Calculated properties

| crystal | symmetry | case | method | remark | result | lab value |
|---|---|---|---|---|---|---|
| Sr$_{4}$CaO$_{5}$ | I4/m | - | HSE06 hybrid DFT | - | calculated minimum direct band gap 4.979 eV | - |
| TmFe2Si2 | I4/mmm | - | r2SCAN meta-GGA | doubtful | enthalpy of formation -0.5 eV/atom | - |
| CsKMgPb | P2$_{1}$/m | lithium at the magnesium position ($\mathrm{Li_{Mg}}$), 1 of 8 replaced | B1WC | doubtful | calculated largest gap near E$_{F}$ 0.467 eV; calculated energy gap between occupied and unoccupied states 0.467 eV | - |
| CoCuSn4 | P4/mmm | - | MS-PBEl | - | D(E) averaged from about 0.4 eV below to about 0.4 eV above E$_{F}$ 0.441 states/eV per atom | - |
| VRu$_{2}$Zn | Fm-3m | (110) facet, 6.3 Å thick | SOGGA | - | D(E) averaged from about 0.2 eV below to about 0.2 eV above E$_{F}$ 0.771 states/eV per atom | - |
| Cs$_{4}$SSe | R-3m | nitrogen at the sulfur position ($\mathrm{N_{S}}$), 1 of 4 replaced | DFT-LDA | - | calculated energy gap between occupied and unoccupied states 0.339 eV | - |
| Ti$_{3}$Pt | Pm-3n | iridium at the platinum position ($\mathrm{Ir_{Pt}}$), 25% Ir substitution | r2SCAN meta-GGA | - | D(E) averaged from about 0.4 eV below to about 0.4 eV above E$_{F}$ 1.196 states/eV per atom | - |
| H-phase Ti$_{2}$AlC | - | germanium at the carbon position ($\mathrm{Ge_{C}}$), 1 of 8 replaced | HSE06 hybrid DFT | - | ΔE$_{sub}$ 4.4 eV | - |
| Nb$_{5}$Co$_{4}$Ru$_{2}$Pt | Imm2 | - | SevenNet-0 (machine-learned potential) | doubtful: the cell and its end members may not have kept one structure | formation energy referenced to the Immm phases of Nb$_{5}$Ru$_{6}$Pt and Nb$_{5}$Co$_{6}$Pt -0.522 meV per atom | - |
| FrAu$_{3}$Se$_{2}$ | P-3m1 | silver at the gold position ($\mathrm{Ag_{Au}}$), 1 of 18 replaced | PET-MAD-S 1.6+D3(BJ) (machine-learned potential) | doubtful: it relaxed to a cell whose proportions differ from the given one's by over 8% | ΔE$_{sub}$ 0.0 eV | - |
| zinc-blende ZnPo | - | neutral polonium monovacancy ($\mathrm{V_{Po}}$), Po-rich case, periodic cell with 32 atoms | r2SCAN meta-GGA | - | defect formation enthalpy ΔH$_{f}$ 3.3 eV | - |
| MgHfSn$_{2}$ | R-3m | (10-10) facet, 3.8 Å thick | HSE06 hybrid DFT | - | calculated VBM–CBM gap 0.0 eV | - |
| 2H-vanadium disulfide | P6$_{3}$/mmc | scandium at the vanadium position ($\mathrm{Sc_{V}}$), 1 of 8 replaced | r2SCAN+D3(BJ) | - | ΔE$_{sub}$ 0.0 eV | - |
| RbLiSnCl$_{6}$ | P312 | (11-20) facet, 13.0 Å thick | HSE12 | - | calculated VBM–CBM gap 3.3 eV | - |
| InGa$_{5}$P$_{6}$ | Pmm2 | neutral phosphorus monovacancy ($\mathrm{V_{P}}$) (site 1 of 4), relative to the pure elements, supercell of 24 atoms | DFT (PBEsol) | doubtful | defect formation enthalpy ΔH$_{f}$ 3.4 eV | - |
| Ca$_{2}$In$_{2}$S$_{5}$ | P-3m1 | 2D slab, N = 2 layers | mTASK | - | electron band mass 0.26 m0 | - |
| Mg$_{5}$ZnS$_{5}$Se | R3 | - | HSE06 hybrid DFT | - | formation energy referenced to the R3 phases of Zn$_{6}$S$_{5}$Se and Mg$_{6}$S$_{5}$Se 8.947 meV per atom | - |
| Ti$_{2}$CrIr | Fm-3m | (110) facet, 4.3 Å thick | HSE06 hybrid DFT | - | total magnetic moment per atom 0.9 μB per atom | - |
| anatase (titanium dioxide) | - | (110) facet, 5.3 Å thick | WC | - | electron affinity 4.4 eV | TiO2 (anatase, I41/amd): electron affinity 4.1 eV (conduction band minimum relative to vacuum) |
| Sc$_{3}$Sb$_{2}$S | P-3m1 | - | SCAN+rVV10 | - | D(E) averaged from about 0.2 eV below to about 0.2 eV above E$_{F}$ 0.332 states/eV per atom | - |
| CrFe$_{4}$Rh | F-43m | - | rSCAN | - | D(E) averaged from about 0.4 eV below to about 0.4 eV above E$_{F}$ 0.951 states/eV per atom; spin polarization ratio near the Fermi energy 37.52 %; maximum spin magnetic moment on a single atom 3.250 μB | - |
| Zr$_{3}$MoC$_{2}$N$_{2}$ | Cm | (010) facet, 4.8 Å thick | r2SCAN+SOC | doubtful: it includes the strain energy of another functional's geometry | γ$_{surf}$ 2.9 J/m^2 | - |
| KAuI$_{4}$ (potassium tetraiodoaurate) | P2$_{1}$/c | neutral potassium monovacancy ($\mathrm{V_{K}}$), 24 atoms/cell | DFT (PBEsol) | doubtful: the moment doesn't fit the electron count, so bands are partly filled on this k-mesh | net spin magnetisation per cell 0.616 μB; maximum spin magnetic moment on a single atom 0.081 μB | - |
| In$_{5}$Cl$_{3}$I$_{2}$ | C2/m | - | PET-OMat-S (machine-learned potential) | - | enthalpy of formation -0.8 eV/atom | - |